Simulation summary

HSE run on a-SiO2 on a-InGaZnO4, In atom (bonded to 5 O at 1.98 to 2.24 Å; 2.9 Å from the defect's centre; 0.2 Å into the amorphous SiO2 from the interface) at an O vacancy with added H (charge +1; 0.4 Å into the amorphous SiO2 from the interface) in a stack (remark: one small model of the interface) finished: IAO partial charge on In in the ground state = 1.28 e
HSE06 ΔSCF on r2SCAN geometries run on diamond cubic Si in Fd-3m, interstitial C paired with a substitutional B atom, charge -1, atom: C with 1 B at 1.48 Å and 2 Si at 1.83 Å, part of the defect (remark: such values missed their lab check; one k-point can split like atoms by about 0.3 eV) finished: C 1s BE shift referenced to the carbon-on-silicon defect with charge 0 = -2.96 eV
LAK on r2SCAN geometries run on amorphous 1:1:4 indium-gallium-zinc oxide, In atom (bonded to 5 O; 3.14 Å from the defect) at an O vacancy holding one H (charge +1; as H on metal; the missing O was bonded to 1 In, 1 Ga and 1 Zn; nearest metals In at 1.8 Å, Zn at 2.5 Å, Ga at 2.6 Å, In at 3.2 Å and Zn at 3.4 Å) (remark: such values missed their lab check, which had only other elements; a learned potential made the glass) finished: QCC C_Q for In-115 = 243 MHz
r2SCAN+rVV10//rev-vdW-DF2 run on CH3CH2CH2 adsorbed on θ-CuAl2(001) with Al termination (remark: the same calculation in rev-vdW-DF2 missed its lab check) finished: E_form using CH4 gas and H2 gas as references = 1.67 eV
scalar-relativistic PBE0 run on neutral Nb atom interacting with a neutral Cs atom in vacuum, lowest electronic state found, relative to the separate atoms (remark: not checked against measurements) finished: interaction energy at a separation of 0.8 Å = 645.9 eV, interaction energy at a separation of 0.9 Å = 416.1 eV, interaction energy at a separation of 1 Å = 277.2 eV, interaction energy at a separation of 1.1 Å = 187.3 eV, interaction energy at a separation of 1.2 Å = 127.3 eV, interaction energy at a separation of 1.3 Å = 87.49 eV
PBE0-D3(BJ)/SMD//B3LYP-D4 with 12 explicit outer waters run on deprotonation of [Cu(OH)3(H2O)] to [Cu(OH)4]⁻ and H⁺ in aqueous solution (remark: the same calculation in ωB97M-V/SMD missed its lab check; the method's mean absolute error on like measurements is 2.2 log units) finished: dissociation constant (pKa, 25 °C) = 4.2
PBEsol on HSE06 geometries run on baddeleyite (ZrO2), Zr self-interstitial, charge -1, spin 1/2, about C1 symmetry, nucleus: Zr with 7 O at 2.04 to 2.34 Å, 4.19 Å from the atom with the most spin (remark: not checked against measurements) finished: quadrupolar coupling constant of ⁹¹Zr = -22.1 MHz
transition-state theory on HSE06-D3(BJ)//r2SCAN+rVV10 run on amorphous WO3 with 4.1 OH per nm² (a model of tungsten's native oxide), reaction O-H* + MoO2Cl2 → O-MoOCl2(OH)*, 1.46 nm² cell, gas at 10 Pa (remark: r2SCAN+rVV10 missed its lab check on sticking probabilities; one patch of a glass that a learned potential made; the product can fall back, so it assumes a further step that takes 1 s; with estimated vibrations) finished: log10(net TOF / s⁻¹) at 150 °C, without competing reactions = -3.6, log10(net TOF / s⁻¹) at 250 °C, without competing reactions = -5.5, log10(net TOF / s⁻¹) at 350 °C, without competing reactions = -6.9, log10(net TOF / s⁻¹) at 450 °C, without competing reactions = -7.8